tetragonal Pb3ZrTi2O9 [P4mm], F_O defect (site 6 of 6), 1 in every 18 substituted; HSEsol (remark: doubtful); net spin moment of the cell: 0.243 μB; largest spin moment on one atom: 0.147 μB